DFT results

We ran PET-OMat-S (machine-learned potential) on a neutral Ca vacancy defect (VCa) in Ca3Ir4Ge4 in I-43m (33-atom host supercell, chemical potentials taken from the elemental phases) and found that its formation enthalpy is 2.36 eV.

We ran r2SCAN+D3(BJ) on a neutral Cl vacancy defect (VCl) in ordered ZrBr2.5Cl0.5 in Amm2 (32-atom host supercell, chemical potentials taken from the elemental phases) and found that its formation enthalpy is 4.59 eV.